{"compound": "cubic perovskite CsMgCl₃", "method": "DFT-PBEsol", "formation energy [eV/atom]": -2.02}
{"compound": "TiZrMoIr", "space_group": "F-43m", "method": "PET-OMat-S (machine-learned potential)", "bulk modulus [GPa]": 191}
{"compound": "Pb₃Si₂", "space_group": "R-3m", "method": "PET-OMat-S (machine-learned potential)", "bulk modulus [GPa]": 38}
{"compound": "SrMgBiH", "space_group": "P4/nmm", "method": "DFT-PBEsol", "bulk modulus [GPa]": 36}
{"compound": "CaZnGe", "space_group": "P4/nmm", "method": "DFT-HSE06", "remark": "doubtful: it includes the strain energy of another functional's geometry", "formation energy [eV/atom]": -0.52}
{"compound": "Na₂LiAu₃C₆", "space_group": "R32", "method": "SevenNet-l3i5+D3(BJ) (machine-learned potential)", "volume [Å³/atom]": 18.4}
{"compound": "MgZn₂C₃N₆", "space_group": "C2/m", "method": "DFT-PBEsol", "mean electronic relative permittivity": 4.439, "long-wavelength refractive index (mean over directions)": 2.107}
{"compound": "VPd2", "space_group": "Cmcm", "method": "MACE-MPA-0 (machine-learned potential)", "remark": "without LO-TO splitting", "highest zone-center phonon frequency [cm-1]": 198}
{"compound": "Ga4Al3P7", "space_group": "R3m", "system": "on the lattice of Ga4Al3As7", "method": "HISS", "calculated band gap [eV]": 2.57}
{"compound": "ScInAl₂N₄", "space_group": "P2/m", "method": "MACE-MPA-0+D3(BJ) (machine-learned potential)", "volume [Å³/atom]": 10.1}
{"compound": "PdAuNiSn₂", "space_group": "P3m1", "system": "+1% biaxial strain in the (10-10) plane", "method": "SCAN", "calculated band gap [eV]": 0.00}
{"compound": "RhCu", "space_group": "I4₁/amd", "method": "DFT-r2SCAN", "formation energy [eV/atom]": 0.06}
{"compound": "Nb3WO8", "space_group": "Pm-3m", "system": "+2.4% uniaxial strain along [111], other dimensions held", "method": "DFT-PBEsol", "density of states within about 0.4 eV of the Fermi level [states/eV per atom]": 1.068, "energy relative to the unstrained cell [meV/atom]": 6.090, "uniaxial stress, positive in tension [GPa]": 8.213}
{"compound": "V₂AlC MAX phase", "space_group": "P6₃/mmc", "system": "+3% uniaxial strain along [1-100]", "method": "PET-MAD-S 1.6 (machine-learned potential)", "volume [Å³/atom]": 12.1}
{"compound": "CdPtNiZn", "space_group": "I-4m2", "method": "DFT-PBEsol", "resistivity times mean free path, ρλ (mean over directions) [10⁻¹⁶ Ω m²]": 10.13, "resistivity times mean free path, ρλ (in the basal plane) [10⁻¹⁶ Ω m²]": 12.45, "resistivity times mean free path, ρλ (along c) [10⁻¹⁶ Ω m²]": 7.374, "Poisson's ratio (Hill average)": 0.374, "longitudinal speed of sound in a polycrystal [km/s]": 4.253, "transverse speed of sound in a polycrystal [km/s]": 1.909}
{"compound": "NaInO₂", "space_group": "R-3m", "method": "DFT-PBEsol", "lowest optical phonon at the zone centre (negative if imaginary) [cm⁻¹]": 145.6, "mean electronic relative permittivity": 3.960, "long-wavelength refractive index (mean over directions)": 1.990, "birefringence (extraordinary less ordinary index)": -0.242}